Calculated properties

Formula, Symmetry, System, Method, Remark, Result
the reaction Mo(N(CH3)2)* → Mo(CH3NCH2)* + H* on Mo(321), -, -, rev-vdW-DF2, -, "transition-state C–H bond length for the bond being broken 1.54 angstrom; abs(ν_imag) at the TS, rigid slab 1004 cm-1; transition-state net Bader charge of the adsorbate -0.40 e; zero-point energy contribution to the forward activation barrier -0.14 eV"
Cu, Fm-3m, "Zr-N pair (Zr on Cu's site and interstitial N), 108-site supercell", PBEsol on rescaled r2SCAN geometries, "not checked against measurements; only an order of magnitude, with no vibrational entropy", "base-10 logarithm of the mass-action constant for pair formation at 100 °C (dilute solution, concentrations per host atom) 15.4; base-10 logarithm of the mass-action constant for pair formation at 400 °C (dilute solution, concentrations per host atom) 8.9"
amorphous Al2O3 surface at a coverage of 7.2 OH per nm², -, "surface O atom (bonded to O and 2 Al; 1.9 Å below the adsorbate-free surface's top heavy atom) beside reacted XeF2 (split into Xe (with no bond to the surface) and 2 × F (on Al)), adsorbed at a surface density of 0.90 × 10¹⁴ per cm²", r2SCAN on r2SCAN+rVV10 geometries, "one small patch, and a learned potential made the glass; the surface is metastable, as it has a lower form; other products may be lower; less sure, as electrons probably drifted into a level that the hole pulls down", q_Bader(O) with the core hole (hole charge included) -0.45 e
amorphous InGaZnO4, -, "O atom (bonded to 1 In, 2 Ga and 1 Zn; 3.01 Å from the defect) at an O vacancy holding two H (charge 0; as two H on metals; the missing O was bonded to 1 In and 2 Ga; nearest metals Ga at 2.0 Å, Ga at 2.0 Å, In at 2.4 Å, Zn at 2.9 Å and Zn at 3.0 Å)", r2SCAN, not checked against measurements; a learned potential made the glass; with the core hole its sign may differ, "O 1s binding energy shift in the initial-state approximation, relative to the O mean in the pristine film 0.21 eV; initial-state O 1s core-level binding energy shift relative to the same atom in the defect-free structure 0.07 eV"
hydrolysis of the Ge–Si bond in the SiGe cluster model GeH(SiH3)2-SiH3 by H2O in aqueous solution, -, "3 additional explicit water molecules, pure water, direct pathway without an adduct", ωB97M-V/C-PCM//B3LYP-D4, this method missed its lab check, Gibbs free energy of the reactant complex relative to the separated reactants at 25 °C 27.5 kJ mol⁻¹; free-energy barrier from the separated reactants at 25 °C for forming Ge–O and breaking Ge–Si with 4 H transfers 215.4 kJ mol⁻¹; Gibbs free energy of the product complex relative to the separated reactants at 25 °C 42.2 kJ mol⁻¹
a-SiO2 with a surface OH coverage of 4.1 per nm², -, "reaction Mo(CO)6 → Mo(CO)5* + CO at a full inhibitor layer of butylphosphonic acid (bound by BuPO3H2 + OH* → PC4H10O3* + H2O; 3.4 per nm²), less one molecule per cell,, supercell area 1.45 nm², p_gas = 10 Pa", transition-state theory on ωB97M-V//r2SCAN+rVV10, "not checked against measurements; from a constrained structure, not a true saddle; one patch of a glass that a learned potential made; the slab has a lower form; with estimated vibrations", "common logarithm of the forward reaction rate coefficient (per second, from the adsorbed state) at 250 °C -8.0"
metathesis reaction MoOCl3 + AlH(CH3)2 → MoH(O)Cl2 + Al(CH3)2Cl in the gas phase, -, -, PBE0-D3(BJ)//ωB97X-D3(BJ), not checked against measurements, enthalpy of reaction at 298 K -82.4 kJ mol⁻¹
reaction Al(N(CH3)2)* + H* → Al* + HN(CH3)2* on Al-terminated θ-CuAl2(001), -, -, rev-vdW-DF2, "this method missed its lab check; the saddle is only one stage's, and another may be higher; DFT didn't follow the whole path", "ETS − EIS, with the reactants adsorbed separately as the initial state 1.30 eV"
a single Cu adatom on one layer of pseudomorphic Mo on Ru(0001), -, -, r2SCAN+rVV10, the added element's arrangement is assumed, "shortest distance to an Mo atom at the most stable adsorption site 2.56 angstrom; height h at the preferred adsorption site, above the top atom of the clean surface 2.02 angstrom; q_Bader at the most stable adsorption site -0.19 e; unsigned Hirshfeld spin moment of the adatom in its ground-state adsorption site 0.00 μ_B; hcp-hollow energy minus fcc-hollow energy -0.062 eV"
the reaction AlH(N(CH3)3)* → Al(N(CH3)3)* + H* on Co(0001), -, -, harmonic transition-state theory on RPBE//rev-vdW-DF2, -, "log10 of the site-normalized backward rate constant in s⁻¹ at unit coverages, 300 °C 11.2"
zinc-blende GeSi, -, Pd_i center, HSE06, a lower state may be missing; a further charge may be stable; this method missed its lab check, only stable charge state 0.00 e
"CF3COOH on OH-terminated 4H-SiC(0001), all top-layer Si dangling bonds capped by OH", -, "molecular adsorption, coverage 1.02 nm⁻²", HSE06-D3//r2SCAN+rVV10, not checked against measurements; an idealized termination, adsorption energy (negative if bound) -0.66 eV
the reaction SiI2OCH(CH3)2* → CH3CH(CH3)O* + SiI2* on Si-terminated C49-TiSi2(021) (axes a < c < b), -, -, optB88-vdW//rev-vdW-DF2, not checked against measurements; an adsorbate has partly split, ΔE of reaction with adsorbates at infinite separation -0.46 eV
metathesis reaction MoO2F2 + Al(CH3)3 → MoO2(CH3)F + Al(CH3)2F in the gas phase, -, -, PBE0-D3(BJ)//ωB97X-D3(BJ), not checked against measurements, enthalpy of reaction at 298 K -76.0 kJ mol⁻¹
monoclinic ZrO2, P21/c, "vacancy of O next to interstitial H, charge +1, at a 3-fold site of O, C1 symmetry, local vibrational mode: the highest of 2", r2SCAN, the H fills the vacancy, "change in harmonic wavenumber upon deuteration at the defect's H site -371.9 cm-1; ν(H)/ν(D) (harmonic, H → D at the defect) 1.393"
"hydroxylated monoclinic HfO2(-111) surface (2.3 terminal OH/nm², 2.3 bridging OH/nm²)", -, "Hf atom (in C13H17Hf; bonded to 11 C, and to O of the surface) of the adsorbed product of the step O-H* + Hf(MeCp)2Me(OMe) → O-Hf(MeCp)2Me* + MeOH, adsorbed at a surface density of 0.76 × 10¹⁴ per cm²", HSE06 ΔSCF on r2SCAN+rVV10 geometries, "its lab check passed, but had no case like this; its calibration, in a metal, may not carry over; the product may have lower forms; less sure for a transition metal in a compound", hafnium 4f7/2 ionisation energy referred to the adsorbate-free surface's vacuum level after calibration against a single measured line 20.45 eV
RuO* → Ru* + O* on Al-terminated RuAl(100), -, -, rev-vdW-DF2, this method missed its lab check; the program warned about an electronic state, "forward barrier Ea,fwd, referenced to the adsorbed reactant 0.52 eV"
"ZnO (wurtzite), Mg content 33.3% of cation sites", -, "(0001) epitaxial film, +3% biaxial strain, alloy modeled by one Zn32Mg16O48 SQS", LDA, the same calculation in r2SCAN+rVV10 missed its lab check, optical dielectric constant normal to the c-axis 4.06; ε∞ (E ∥ c) 4.12
diamond cubic Si, -, "Mg_Si center, charge -1, spin 1/2, about C3v symmetry, nucleus: Si with 4 Si at 2.34 to 2.36 Å, 6.17 Å from the atom with the most spin, mean of 3 alike", DD-PBE0 on HSE06 geometries, the isotropic part lacks core polarization, A_iso(²⁹Si) -4.41 MHz; anisotropic ²⁹Si hyperfine constant b (A∥ = a + 2b) -2.62 MHz
β-Si3N4, P63/m, "Mg on Si's site, in its lowest form at each charge", HSE06, the supercell may bias an open shell's anisotropy; not checked against measurements, "biaxial strain coefficient of the formation energy, (001) plane, tensile strain positive, charge state q = 0 -270 meV/%; dE_f/dε for uniaxial stress ∥ [100] (ε > 0 in tension, q = 0, min. over orientations) -161 meV/%; dE_f/dε for uniaxial stress ∥ [100] (ε > 0 in tension, q = 0, max. over orientations) -12 meV/%"
clean (110) facet of W, -, "reaction Hf(OtBu)4 → Hf(OtBu)3* + OtBu* (Hf(OtBu)4 = tetrakis(tert-butoxo)hafnium) at a full inhibitor layer of ethanol (bound by EtOH → C2H5O* + ½ H2; 6.7 per nm²), less one molecule per cell,, supercell area 1.48 nm², p_gas = 10 Pa", transition-state theory on r2SCAN+rVV10, "not checked against measurements; a higher saddle may lie on the way; a product has no bond to the surface, and might desorb; an inhibitor lifts off the surface, over an unknown barrier; from a constrained structure, not a true saddle; includes a rearrangement of the surface; the inhibitors move aside, over an unknown barrier; the product can fall back, so it assumes a further step that takes 1 s; the reference layer relaxed to a lower form; with estimated vibrations", "log10 of the net rate per site in s⁻¹ at 150 °C, for this reaction in the absence of competing ones -30.4; log10 of the net rate per site in s⁻¹ at 250 °C, for this reaction in the absence of competing ones -28.8; log10 of the net rate per site in s⁻¹ at 350 °C, for this reaction in the absence of competing ones -27.6"
H interstitial near the Al2O3/4H-SiC(0001) interface, -, "1.2 Å into the amorphous Al2O3 from interface 1, the Si face, (0001), of 4H-SiC against Al2O3, bonded to 1 O at charge +1, bonded to 2 Al at charge -1, Fermi level at the VBM of 4H-SiC, against H2 molecules", HSE06, one site in one model; includes a wider rearrangement of the stack; not checked against measurements, formation energy of the +1 charge state -2.17 eV
rhombohedral YOF, R-3m, As on F's site, r2SCAN with HSE06 band edges, such peaks were too low in GaN, PL band maximum ħω_max for radiative capture of a VBM hole in charge state 0 2.30 eV
bare Pt(111), -, "reaction Mo(MeCp)(CO)2(NO) → Mo(MeCp)(CO)(NO)* + CO* (Mo(MeCp)(CO)2(NO) = dicarbonyl(methylcyclopentadienyl)(nitrosyl)molybdenum), 1.07 nm² cell", r2SCAN+rVV10, this method missed its lab check on barriers; a lower path may exist; its electronic state is in doubt, activation energy from the adsorbed state 0.18 eV; energy of the transition state with respect to the separated reactants -3.11 eV
monolayer MoS2 with 8.6 × 10¹⁴ cm⁻² of its sulfur atoms replaced by chlorine, -, "removal of one surface atom as MoCl5(g), surface area of 1.40 nm² per cell", HSE06//r2SCAN+rVV10, "not checked against measurements; a rebuilt layer, which a real surface needn't reach; an upper bound; its electronic state is in doubt", "ΔE_removal at the most favorable site found, with any ligands drawn from the surface 7.81 eV"
"substrate-free Hf0.5Zr0.5O2 film with a thickness of 6 cation layers, cut parallel to the (001) plane of the polar Pca21 crystal", -, "polar axis c, Hf and Zr in alternate planes, with 1 × (O replaced by NH) on each face per 26 Å² cell, faces named by its polarization as cut", PBEsol on r2SCAN+rVV10 geometries, "not checked against measurements; the film left that phase as it relaxed, and what it became depends on the search; rough, as the bare film leaves this phase", "E_sub per O replaced by NH (referenced to the clean slab, NH3 consumed, H2O formed, negative if favored) 0.856 eV"
a-TiO2 with a surface OH coverage of 4.1 per nm², -, "reaction O-H* + Ru(cymene)(chd) → O-Ru(chd)(cymene·H)* (Ru(cymene)(chd) = (1,3-cyclohexadiene)(p-cymene)ruthenium), supercell area 1.46 nm², p_gas = 10 Pa", transition-state theory on r2SCAN+rVV10, "this method missed its lab check on sticking probabilities; a lower path may exist; one patch of a glass that a learned potential made; the product can fall back, so it assumes a further step that takes 1 s; with estimated vibrations", "log10 of the net rate per site in s⁻¹ at 150 °C, for this reaction in the absence of competing ones -7.1; log10 of the net rate per site in s⁻¹ at 250 °C, for this reaction in the absence of competing ones -8.8; log10 of the net rate per site in s⁻¹ at 350 °C, for this reaction in the absence of competing ones -10.0; log10 of the net rate per site in s⁻¹ at 450 °C, for this reaction in the absence of competing ones -10.8"
interstitial N2 in a-InGaZnO with In:Ga:Zn = 3:2:1, -, "Fermi level at the CBM, referenced to gas-phase N2", HSE06, a learned potential made the glass; not checked against measurements; without dispersion, site-to-site standard deviation of the formation energy E_f in the 0 charge state (sites beside voids) 0.46 eV
wurtzite AlN, "P6_3mc, hexagonal", "As_N center, charge +1, spin 1/2, about C3v symmetry, nucleus: As with 4 Al at 2.27 to 2.47 Å, part of the defect and with the most spin", DD-PBE0 on HSE06 geometries, the isotropic part lacks core polarization, ⁷⁵As isotropic hyperfine coupling constant a_iso -20.9 MHz; ⁷⁵As anisotropic hyperfine constant b (A∥ = a + 2b) 205 MHz
excess Cu atom in borophosphosilicate glass with B/Si = 3/14 and P/Si = 2/14, -, "charge state +1, averaged over cells", RPA on r2SCAN's orbitals, not checked against measurements; the glass is a bond-switching model; a lower path may be missing; from 1 of 2 cells, change from r2SCAN in the barrier to migrate 10 Å from the lowest site -0.11 eV
appearance of O⁺ from gaseous MnO(OH)2 under electron impact (co-products: Mn(OH)2 + 2 e⁻), -, -, CCSD(T)//ωB97X-D3(BJ), not checked against measurements; a large triples correction; spin-contaminated, thermochemical threshold Eth(0 K) 16.58 eV
the aqueous cleavage of the Si-O bond of Si(CH3)(OH)2-OSiH3 (a cluster model of a low-k organosilicate) by HF with H3O⁺, -, "3 further explicit waters, etchant at 1 mol/L, its parts already together, associative path", B3LYP-D4/C-PCM, this method missed its lab check, free energy difference at 25 °C between the two points that fix the ωB97M-V barrier (upper minus lower) 65.0 kJ mol⁻¹